Simulation summary

[HSE06 on r²SCAN geometries] Ru atom inserted into amorphous La2Hf2O7, defect charge 0, ensemble average over cells (remark: not checked against measurements; a learned potential made the glass): barrier to migrate 10 Å from its lowest site = 2.56 eV
[r2SCAN] Zn atom inserted into amorphous GeO2, defect charge +2, ensemble average over cells (remark: not checked against measurements; a learned potential made the glass): barrier to migrate 10 Å from its lowest site = 1.39 eV
[r²SCAN+rVV10 on r²SCAN geometries] an extra In atom in amorphous Zr2Al2O7, charge +3, mean over cells (remark: not checked against measurements; a learned potential made the glass; a lower path may be missing): barrier to migrate 10 Å from its lowest site = 4.03 eV
[DD-PBE0 on r²SCAN geometries] K atom inserted into amorphous HfAl2O5, defect charge +1, ensemble average over cells (remark: not checked against measurements; a learned potential made the glass; the glass settles at the lowest site, which raises the barrier; a lower path may be missing): barrier to migrate 10 Å from its lowest site = 3.56 eV